α-quartz silica [P3221, trigonal], C–Hf defect pair (C_Si–Hf_Si), charge +1, C1 symmetry, local vibrational mode: the 2nd highest of 2 by DFT (r2SCAN) (remark: its lab check passed, but had no case like this) => harm. freq. 1466 cm⁻¹, harmonic vibrational wavenumber after ¹²C → ¹³C isotopic substitution of the defect's C 1427 cm⁻¹
dimerized Si(100) slab (2×1 reconstruction, one terminal H per dimer atom), band of the bend of SiH bonded to three Si (2 modes per cell) at the reacting site before the step Si-H* + BCl3 → Si-BCl2* + HCl, 1.2 nm² cell by r2SCAN+rVV10 => harmonic freq. (intensity-weighted avg.) 619 cm⁻¹, ω_harm (D in place of H) 458 cm⁻¹
hydroxylated m-HfO2(-111) (2.3 terminal OH and 2.3 μ-OH per nm²), band of the O-H stretch of hydrogen-bonded OH bonded to two Hf (one mode per cell) at the reacting site before the step O-H* + O-HfCl3* → (O)2HfCl2* + HCl (earlier: HfCl4 binds at O-H and loses Cl as HCl), 1.3 nm² cell by r2SCAN+rVV10 (remark: such values missed their lab check in r2SCAN+rVV10) => harm. freq. 3056 cm⁻¹, ω_harm (D in place of H) 2229 cm⁻¹
β-Si3N4(0001) with 6.0 NH2 and 6.0 NH per nm², band of the rock of CH3 bonded to N (the 3rd highest in wavenumber of 4 such; one mode per cell) at the reacting site after the step N-H* + SiMe3(NMe2) → N-SiMe2(NMe2)* + CH4, 1.5 nm² cell by rev-vdW-DF2 (remark: such values missed their lab check in r2SCAN+rVV10; the product may have lower forms) => harm. freq. 1086 cm⁻¹